Computed values

Q: What does ωB97M-V/C-PCM//B3LYP-D4 give for the aqueous cleavage of the Si-O bond of Si(CH3)3-OSiH3 (a cluster model of a low-k organosilicate) by HCl (3 further explicit waters, etchant at 1 mol/L, its parts already together, direct path with no adduct) (remark: this method missed its lab check; the change with temperature is unreliable)?
A: The log10 of the Eyring rate constant per bond (s⁻¹) at 80 °C and 1 M preassociated etchant is -1.2.

Q: What does r²SCAN+rVV10 give for the etch step HCl(g) → Cl (on 1 Ta) + H (on 1 N) (HCl splitting its H-Cl bond, starting over Ta and N) on bare cubic TaN(100), distorted (cell area 1.54 nm²) (remark: not checked against measurements; no saddle was found; the ideal slab's distortion is peculiar to this cell)?
A: The activation energy from the initial state is 0.00 eV.

Q: What does ωB97M-V//ωB97X-D3(BJ) give for the gas-phase ion-pair formation e⁻ + Ru(EtCp)(CO) → Ru(CO)⁺ + EtCp⁻ + e⁻ (remark: not checked against measurements)?
A: The minimum energy thermochemically required for the reaction at 0 K is 9.32 eV.

Q: What does transition-state theory on HSE06-D3(BJ)//r²SCAN+rVV10 give for (1,3-cyclohexadiene)(p-cymene)ruthenium adsorbed on a full inhibitor layer of acetylacetone (enol) (bound by Hacac + NH2* → C5H7O2* + NH3; 3.4 per nm²), less one molecule per cell, on NH2/NH-terminated amorphous Si3N4 (4.3 NH2/nm², 4.3 NH/nm²) (supercell area of 1.16 nm²) (remark: not checked against measurements; crowded by its periodic images; one patch of a glass that a learned potential made; the slab has a lower form; with estimated vibrations)?
A: The Arrhenius E_des for intact molecular desorption at 250 °C is 0.71 eV, the lg(k_des/s⁻¹), molecular desorption, T = 150 °C is 10.5 and the lg(k_des/s⁻¹), molecular desorption, T = 250 °C is 12.1.